Computed values

DFT (r2SCAN) gives Ni3Fe2SiO8 in R-3m a calculated VBM–CBM gap of 1.31 eV.